Computed values

crystal	space group	lab value	theory	result
Mg4Te3Se	Pmn21	-	DFT-r2SCAN	enthalpy of formation -1.16 eV per atom
rhombohedral Bi2Te3	-	-	r2SCAN+rVV10	maximum directional lattice thermal conductivity at 300 K from the Boltzmann transport equation with r2SCAN 2.20 W/(m·K)
DyFeO3	Pnma	-	harmonic phonons in HSE06 (as a correction to r2SCAN's, with PBEsol+U's Born charges)	average phonon frequency (HSE06) 330 cm⁻¹; E_ZPE from HSE06 phonons 61.3 meV atom⁻¹; HSE06 frequency of the lowest cell-doubling zone-boundary mode (imaginary modes shown as negative) 67 cm⁻¹; phonon ω_max (HSE06) 669 cm⁻¹; HSE06-calculated mean force constant of the iron sublattice 251.2 N/m
NiAs-type PdTe	-	band gap 0 eV (NiAs type, a metal, no gap)	DFT-r2SCAN	calculated bandgap energy 0.00 eV
TaV3Ga2C2	P3m1	-	DFT-r2SCAN	shear modulus of elasticity 126 GPa; modulus of elasticity 309 GPa
Ca3Rh4Sn4	I-43m	-	DFT-r2SCAN	B0 94 GPa
SrLa2O4	Fd-3m	-	r2SCAN with the gap of HSE06, with independent particles	Im(ñ) of the film at 193 nm 0.54; film refractive index at 193 nm 2.48
Sc2SnTe4	C2/m	-	DFT-r2SCAN	shear modulus of elasticity 23 GPa; modulus of elasticity 57 GPa
LaSeF	P63/mmc	-	DFT-r2SCAN	shear modulus of elasticity 45 GPa; modulus of elasticity 115 GPa
MgCdZn2S4	I-42m	-	r2SCANh	net spin moment 0.00 μ_B/atom
Ba2BiInS5	Cmc21	-	DFT-r2SCAN	electronic part of the relative permittivity at the r²SCAN level 6.25
Ca2Rh12Sb7	P-6	-	DFT-r2SCAN	net spin moment 0.00 μ_B/atom
Sr2SbCl(0001) slab	R-3m	-	DFT-r2SCAN	ionization energy 3.34 eV
CaMgSi2O6 diopside	-	static permittivity 8.6 (diopside)	DFT-HSE06	total (electronic + ionic) dielectric constant 8.1
LaRh2Si2	I4/mmm	-	DFT-r2SCAN	ρ 7.56 g cm⁻³; energy relative to competing phases -61 meV atom⁻¹; atomization energy per atom 5.95 eV per atom; D(EF) 0.50 per eV per atom
RaW3O10	P21/c	-	r2SCANh, of the electrons alone, at long wavelengths	birefringence Δn 0.165; real part of the refractive index 1.953
CaCu2Si2(112) slab	I4/mmm	-	DFT-PBEsol	surface energy per unit area 1.31 J/m²
Pd6HgTe2	I-4m2	-	isotropic Eliashberg theory in r2SCAN	superconducting critical temperature Tc from the isotropic Eliashberg equations 1.1 K
MnPt2Se6	C2/m	-	DFT-r2SCAN	shear modulus of elasticity 27 GPa; modulus of elasticity 71 GPa
AlMoO3	P21/c	-	r2SCAN+U	B0 227 GPa
Li8CeO6	R-3	-	AMSET (on r2SCAN's bands)	μe in the photodiode 0.0 cm2/V·s; hole mobility in the photodiode 3.4 cm2/V·s
Cd2ZnS3	Imm2	-	r2SCAN+rVV10	shear modulus of elasticity 21 GPa; modulus of elasticity 57 GPa
CsCd2Br5	P21/m	-	G0W0 with spin-orbit coupling	calculated bandgap energy 4.25 eV
Sc6Ni2Al	Immm	-	DFT-r2SCAN	enthalpy of formation -0.37 eV per atom